Calculated properties

According to BEEF-vdW, orthorhombic BaCa2Sn (Cmcm, #63) has an electronic density of states near the Fermi level (within about 0.2 eV) of 0.531 states/eV per atom.